| formula | space group | functional | result |
|---|---|---|---|
| Sr5AgAu2 | I4/mcm, no. 140 | r2SCAN | resistivity times mean free path along worst axis 41.1 ×10⁻¹⁶ Ω m² |
| Pd6Ge2P | P-62m, no. 189 | r2SCAN | resistivity times mean free path along worst axis 27.6 ×10⁻¹⁶ Ω m² |
| Sc2InO | Cmcm, no. 63 | r2SCAN | resistivity times mean free path along worst axis 49.9 ×10⁻¹⁶ Ω m² |
| BiPtInO6 | P42nm, no. 102 | r2SCAN | resistivity times mean free path along worst axis 688 ×10⁻¹⁶ Ω m² |
| Pt5SnP | P4/mmm | r2SCAN | resistivity times mean free path along worst axis 19.9 ×10⁻¹⁶ Ω m² |
| FeRhPd6 | P4/mmm, no. 123 | r2SCAN | resistivity times mean free path along worst axis 10.5 ×10⁻¹⁶ Ω m²; spin polarisation of current 35 % |
| Y2Pt3ZnAl4 | P-4m2, no. 115 | r2SCAN | resistivity times mean free path along worst axis 30.3 ×10⁻¹⁶ Ω m² |
| ordered Hf0.5Zr0.5Rh3 | P4/mmm, no. 123 | r2SCAN | resistivity times mean free path along worst axis 8.61 ×10⁻¹⁶ Ω m² |